Simulation summary

With r2SCAN+D3(BJ)-ATM, we obtain for Pd6CuAl2 (Fmmm) an enthalpy of formation of -0.6 eV/atom.